At the r²SCAN+rVV10 level, the band of the C-C stretch of CH3 bonded to C (mixed with the N-C stretch of CH2 bonded to C and N; the lower in wavenumber of 2 such; one mode per cell) at the reacting site after the step (O)2Hf(NEtMe)2* + H2O → (O)2Hf(NEtMe)(OH)* + HNEtMe (earlier: Hf(NEtMe)4 binds at O-H and loses NEtMe as HNEtMe, then the grafted group loses NEtMe as HNEtMe to another O-H) on amorphous SiO2 surface carrying 4.1 × 10¹⁴ OH/cm² (1.5 nm² cell) (remark: not checked against measurements; one small patch, and a learned potential made the glass; the product may have lower forms) shows an infrared intensity (per cell, field normal to the surface) of 0.1 km/mol.
At the DFT (PBEsol) level, the band of the symmetric N-H stretch of NH2 bonded to Si (one mode per cell) at the reacting site after the step N-H* + Hf(NEtMe)4 → N-Hf(NEtMe)3* + HNEtMe on β-Si3N4(0001) (NH2: 6.0 nm⁻², NH: 6.0 nm⁻²) (1.5 nm² cell) (remark: not checked against measurements; the product may have lower forms; rough, from few k-points) shows an infrared intensity (per cell, summed over both in-plane directions) of 9.0 km/mol.